A two-dimensional (2D) nanosheet of zirconium(IV) sulfide was studied in PBEsol, where its mean nearest-neighbour distance equals 2.547 Å, its geometric thickness (center to center of the outermost atoms) equals 2.899 Å, its unit-cell edge length a equals 3.628 Å and its average Zr-site bond length (6 nearest neighbors) equals 2.547 Å.